Computed values

amorphous HfO2 with 6.7 OH per nm², reaction O-H* + LaCp3 → O-La(C5H5)2* + CpH (LaCp3 = tris(cyclopentadienyl)lanthanum) at a full inhibitor layer of aniline (bound by aniline + OH* → C6H6N* + H2O; 4.2 per nm²), less one molecule per cell,, 1.19 nm² cell, gas at 10 Pa by transition-state theory on HSE06-D3(BJ)//r²SCAN+rVV10 (remark: not checked against measurements; a surface atom is drawn up, over an unknown barrier; an unconfirmed saddle; one patch of a glass that a learned potential made; with estimated vibrations) -> log10 of the rate constant of the reaction from the adsorbed state in s⁻¹ (250 °C) -7.4
bare a-Al₂O₃, reaction [C6H5N]H* + Ru(EtCp)2 → [C6H5N]Ru(EtCp)* + EtCpH (Ru(EtCp)2 = bis(ethylcyclopentadienyl)ruthenium) at a full inhibitor layer of aniline (bound by aniline → C6H6N* + H*; 2.7 per nm²), less one molecule per cell,, 1.11 nm² surface unit cell, gas-phase pressure of 10 Pa by transition-state theory on optB88-vdW//r²SCAN+rVV10 (remark: not checked against measurements; crowded by its periodic images; one patch of a glass that a learned potential made; with estimated vibrations) -> Arrhenius activation energy of the reaction from the adsorbed state (250 °C) 3.66 eV, log10 of the rate constant of the reaction from the adsorbed state in s⁻¹ (250 °C) -21.6
pristine Ru(0001), reaction Hf(NMe2)4 → C8H23HfN4* + H* (by C-H scission; Hf(NMe2)4 = tetrakis(dimethylamido)hafnium) at a full inhibitor layer of CF3C2H4SH (bound by CF3C2H4SH → C3H4SF3* + ½ H2; 5.7 per nm²), less one molecule per cell,, in-plane cell area 1.57 nm² by optB88-vdW//r²SCAN+rVV10 (remark: not checked against measurements; an unconfirmed saddle; the reference layer relaxed to a lower form) -> transition-state energy (relative to the separated reactants) 0.97 eV, activation barrier (from the adsorbed state) 1.72 eV, shift of the transition-state energy by the inhibitor (inhibited less uninhibited surface, each at its best site) 3.70 eV
amorphous MoO3 with 4.1 OH per nm² (a model of molybdenum's native oxide), carrying the product of O-H* + Ru(EtCp)2 → O-Ru(EtCp)* + EtCpH, H2 adsorbed, in-plane cell area 1.46 nm² by transition-state theory on HSE06-D3(BJ)//r²SCAN+rVV10 (remark: not checked against measurements; one patch of a glass that a learned potential made; the reference surface relaxed to a lower form) -> Arrhenius activation energy of molecular desorption (250 °C) 0.03 eV, log10 of the rate constant of molecular desorption in s⁻¹ (150 °C) 12.2, log10 of the rate constant of molecular desorption in s⁻¹ (250 °C) 12.3, log10 of the rate constant of molecular desorption in s⁻¹ (350 °C) 12.3, log10 of the rate constant of molecular desorption in s⁻¹ (450 °C) 12.3
bare W(110), reaction [C4H9S]* + Ta(NtBu)(NMe2)3 → NMe2* + [C4H9S]Ta(NtBu)(NMe2)2 (Ta(NtBu)(NMe2)3 = (tert-butylimido)tris(dimethylamido)tantalum) at a full inhibitor layer of butanethiol (bound by BuSH → C4H9S* + ½ H2; 6.1 per nm²), 1.48 nm² cell, gas at 10 Pa by transition-state theory on optB88-vdW//r²SCAN+rVV10 (remark: not checked against measurements; an inhibitor lifts off the surface, over an unknown barrier; from a constrained structure, not a true saddle; the final products' energy is unknown; with estimated vibrations) -> log10 of the net rate per site in s⁻¹, ignoring competing reactions (150 °C) -107.1, log10 of the net rate per site in s⁻¹, ignoring competing reactions (250 °C) -87.9, log10 of the net rate per site in s⁻¹, ignoring competing reactions (350 °C) -74.9
pristine Cu(111), SiH3(NSi2H6) adsorbed on a full inhibitor layer of butanethiol (bound by BuSH → C4H9S* + ½ H2; 6.1 per nm²), less one molecule per cell,, in-plane cell area 1.48 nm² by r²SCAN+rVV10 (remark: not checked against measurements) -> molecular adsorption energy (negative if bound) -0.47 eV
bare β-Mo2N(001), reaction Hf(NMe2)4 → Hf(NMe2)3* + NMe2* (Hf(NMe2)4 = tetrakis(dimethylamido)hafnium), in-plane cell area 1.44 nm² by optB88-vdW//r²SCAN+rVV10 (remark: not checked against measurements; its electronic state is in doubt; r2SCAN+rVV10's magnetism here may be an artefact; the slab has a lower form) -> reaction energy (from the separated reactants to the adsorbed products) -3.12 eV
bare TiN(100) slab, reaction [C8H17O3P]H* + MoO2Cl2 → [C8H17O3P]MoOCl2(OH)* at a full inhibitor layer of octylphosphonic acid (bound by OctPO3H2 → PC8H18O3* + ½ H2; 5.0 per nm²), 1.78 nm² surface unit cell, gas-phase pressure of 10 Pa by transition-state theory on rev-vdW-DF2//r²SCAN+rVV10 (remark: not checked against measurements; from a constrained structure, not a true saddle; the product can fall back, so it assumes a further step that takes 1 s; the top may be a constrained point on the way into the layer; the top may be too high; with estimated vibrations) -> log10 of the net rate per site in s⁻¹, ignoring competing reactions (250 °C) -4.8, log10 of the net rate per site in s⁻¹, ignoring competing reactions (400 °C) -6.7, log10 of the net rate per site in s⁻¹, ignoring competing reactions (550 °C) -8.0
amorphous WO3 with 4.1 OH per nm² (a model of tungsten's native oxide), carrying the product of O-H* + Mo(cht)(CO)3 → O-Mo(CO)3(cht·H)*, reaction Mo(CO)3(cht·H)* + H2 → Mo(CO)2(cht·H)(H2)* + CO, 1.46 nm² surface unit cell, gas-phase pressure of 10 Pa by transition-state theory on r²SCAN+rVV10 (remark: not checked against measurements; one patch of a glass that a learned potential made; the precursor's own reaction is doubtful; with estimated vibrations) -> log10 of the prefactor of the reaction from the adsorbed state in s⁻¹ (250 °C) 11.9, log10 of the rate constant of the reaction from the adsorbed state in s⁻¹ (250 °C) -2.3
a-SiO₂ (4.1 OH/nm²), bis(ethylcyclopentadienyl)ruthenium adsorbed on a full inhibitor layer of octylphosphonic acid (bound by OctPO3H2 + OH* → PC8H18O3* + H2O; 4.1 per nm²), less one molecule per cell,, in-plane cell area 1.45 nm² by optB88-vdW//r²SCAN+rVV10 (remark: not checked against measurements; one patch of a glass that a learned potential made; the reference layer relaxed to a lower form; the slab has a lower form) -> molecular adsorption energy (negative if bound) -1.01 eV
β-Si3N4(0001) with 6.0 Cl and 6.0 NH per nm², reaction N-H* + RuO4 → N-RuO3(OH)*, 1.50 nm² cell by rev-vdW-DF2//r²SCAN+rVV10 (remark: r2SCAN+rVV10 missed its lab check on barriers) -> activation barrier (from the adsorbed state) 2.99 eV, transition-state energy (relative to the separated reactants) 2.77 eV
Ge(100)-2×1:H, with a single H on every dimer atom, reaction HfCl4 → HfCl3* + Cl*, in-plane cell area 1.28 nm² by r²SCAN+rVV10 (remark: this method missed its lab check on barriers) -> activation barrier (from the adsorbed state) 1.69 eV, transition-state energy (relative to the separated reactants) 1.14 eV
pristine Ir(111), reaction RuCp2 → C10H9Ru* + H* (by C-H scission; RuCp2 = bis(cyclopentadienyl)ruthenium), in-plane cell area 1.02 nm² by optB88-vdW//r²SCAN+rVV10 (remark: r2SCAN+rVV10 missed its lab check on barriers; a higher saddle may lie on the way) -> transition-state energy (relative to the separated reactants) -0.53 eV
amorphous Si₂N₂O substrate exposing 1.7 NH₂, 3.4 OH and 3.4 NH sites per square nanometer, reaction O-H* + Ru(PhEt)(Et-chd) → O-Ru(PhEt)(Et-chd·H)* (Ru(PhEt)(Et-chd) = (1-ethyl-1,4-cyclohexadiene)(ethylbenzene)ruthenium), in-plane cell area 1.18 nm² by optB88-vdW//r²SCAN+rVV10 (remark: r2SCAN+rVV10 missed its lab check on barriers; a lower path may exist; its edge-sharing tetrahedra may be unusually reactive; one patch of a glass that a learned potential made; the slab has a lower form) -> activation barrier (from the adsorbed state) 1.53 eV, transition-state energy (relative to the separated reactants) 0.36 eV
distorted cubic TaN(100), bare, reaction Hf(NMe2)4 → C8H23HfN4* + H* (by C-H scission, with the H going to the surface's N; Hf(NMe2)4 = tetrakis(dimethylamido)hafnium), 1.54 nm² surface unit cell, gas-phase pressure of 10 Pa by transition-state theory on rev-vdW-DF2//r²SCAN+rVV10 (remark: this method missed its lab check on sticking probabilities; a structure isn't fully relaxed; includes a rearrangement of the surface; its electronic state is in doubt; the ideal slab's distortion is peculiar to this cell; with estimated vibrations) -> log10 of the rate constant of the reaction from the adsorbed state in s⁻¹ (250 °C) 0.6
bare TiC(100), reaction Hf(NEtMe)4 → C12H31HfN4* + H* (by C-H scission; Hf(NEtMe)4 = tetrakis(ethylmethylamido)hafnium), 1.21 nm² cell by r²SCAN+rVV10 (remark: this method missed its lab check on barriers; crowded by its periodic images) -> activation barrier (from the adsorbed state) 1.17 eV, transition-state energy (relative to the separated reactants) -1.27 eV